Simulation summary

the (001) interface with fcc Cu below and fcc Ir above (from bottom to top, interface supercell of 10:9 surface cells, strain no more than 1%, close-packed rows 18° off those of the crystal before) was studied in RPBE (remark: the same calculation in r2SCAN missed its lab check; an idealized interface), where its work of adhesion between bottom Cu and top Ir equals 2.92 J/m². the coincidence interface of Cu(111) with Ti-terminated TiN(111) (matched at 4:3 surface cells, rotated by 30°, TiN strained by -2.4% and -2.4%) was studied in DFT (r2SCAN) (remark: this method missed its lab check; an idealized interface), where its work of adhesion equals 3.65 J/m². Within DFT (PBEsol), the bcc Mo(110) / Ta-terminated CuAl2-type Ta2Si(110) junction (from bottom to top, interface supercell of 10:3 surface cells, strain no more than 2%, close-packed rows 1° off those of the crystal before) (remark: the same calculation in r2SCAN missed its lab check; an idealized interface) is found to have an adhesion work of Ta2Si atop Mo of 4.33 J/m². the N-terminated rock-salt TiN(111) / Al-terminated θ-CuAl2(110) junction (from bottom to top, interface supercell of 19:7 surface cells, strain no more than 1.4%, close-packed rows 10° off those of the crystal before) was studied in DFT (PBEsol) (remark: the same calculation in r2SCAN missed its lab check; an idealized interface; a layer is distorted or partly rebuilt; a lower structure may exist), where its W_adh for TiN (bottom)/CuAl2 (top) equals 2.98 J/m².